First-principles data

| Compound | Space group | System | Theory | Remark | net magnetization [μB per atom] |
|---|---|---|---|---|---|
| MnCo₄Pd | P3m1, No. 156 | - | SCAN+rVV10 | - | 1.80 |
| Ti4Ir2Co4NiPtAl4 | I-42m | - | BEEF-vdW | - | 0.26 |
| RhCo₂Ni | Pmm2, No. 25 | - | LDA | - | 1.11 |
| Sc₂Ni₉Ga | P4/mmm, No. 123 | +2.4% isotropic strain within the (001) plane | HSE06 | doubtful: the cells may be in different spin or electronic states, so their differences needn't come from the stated change | 0.23 |
| FeRhNi₄ | Amm2, No. 38 | - | LDA | - | 1.01 |
| MgV₃N | Pm3̄m, No. 221 | - | LDA | - | 0.00 |
| MgV2O4 | Fd-3m | on the lattice of MgCo2O4 | MGGAC | - | 0.57 |
| NpOSe | P4/nmm | +0.8% uniaxial strain along [100] | r²SCAN | doubtful: the cells may be in different spin or electronic states, so their differences needn't come from the stated change | 1.00 |